{"compound": "Pd4Pt3Cu2", "space_group": "#12", "method": "DFT (r2SCAN)", "electric field gradient Vzz at Cu [×10²¹ V/m²]": -1.24, "asymmetry parameter of the electric field gradient at Cu": 0.55, "Cu quadrupolar coupling constant CQ (absolute value) [MHz]": 6.59, "highest Cu NQR frequency [MHz]": 3.46}
{"compound": "Fe2Rh3Pd2", "space_group": "Cmmm", "method": "DFT (r2SCAN)", "electric field gradient Vzz at Fe [×10²¹ V/m²]": 1.84, "asymmetry parameter of the electric field gradient at Fe": 0.02, "electric field gradient Vzz at Pd [×10²¹ V/m²]": 3.70, "asymmetry parameter of the electric field gradient at Pd": 0.22, "Pd quadrupolar coupling constant CQ (absolute value) [MHz]": 59.1, "highest Pd NQR frequency [MHz]": 17.6}
{"compound": "Pd2Au3Zn4", "space_group": "#12", "method": "DFT (r2SCAN)", "electric field gradient Vzz at Pd [×10²¹ V/m²]": 4.88, "asymmetry parameter of the electric field gradient at Pd": 0.30, "Pd quadrupolar coupling constant CQ (absolute value) [MHz]": 77.8, "highest Pd NQR frequency [MHz]": 22.9}
{"compound": "C22H20Mn2N4O12P2", "space_group": "P-1", "method": "r²SCAN+rVV10", "electric field gradient Vzz at Mn [×10²¹ V/m²]": -0.47, "asymmetry parameter of the electric field gradient at Mn": 0.77, "Mn quadrupolar coupling constant CQ (absolute value) [MHz]": 3.79, "highest Mn NQR frequency [MHz]": 1.04, "electric field gradient Vzz at P [×10²¹ V/m²]": -3.45, "asymmetry parameter of the electric field gradient at P": 0.71}
{"compound": "Lu5Zr3Ni16As12", "space_group": "#189", "method": "DFT (r2SCAN)", "electric field gradient Vzz at Zr [×10²¹ V/m²]": -4.14, "asymmetry parameter of the electric field gradient at Zr": 0.55, "Zr quadrupolar coupling constant CQ (absolute value) [MHz]": 17.6, "highest Zr NQR frequency [MHz]": 5.02}
{"compound": "AgCoF3", "space_group": "#167", "method": "r²SCAN+U", "electric field gradient Vzz at F [×10²¹ V/m²]": 6.33, "asymmetry parameter of the electric field gradient at F": 0.29}
{"compound": "CaSc2AlO", "space_group": "#123", "method": "DFT (r2SCAN)", "electric field gradient Vzz at Ca [×10²¹ V/m²]": -1.25, "asymmetry parameter of the electric field gradient at Ca": 0.00, "Ca quadrupolar coupling constant CQ (absolute value) [MHz]": 1.23, "highest Ca NQR frequency [MHz]": 0.264, "electric field gradient Vzz at Sc [×10²¹ V/m²]": 2.70, "asymmetry parameter of the electric field gradient at Sc": 0.97}
{"compound": "Sr2SnSi", "space_group": "#38", "method": "DFT (r2SCAN)", "electric field gradient Vzz at Sn [×10²¹ V/m²]": -18.6, "asymmetry parameter of the electric field gradient at Sn": 0.67, "electric field gradient Vzz at Si [×10²¹ V/m²]": -4.02, "asymmetry parameter of the electric field gradient at Si": 0.70}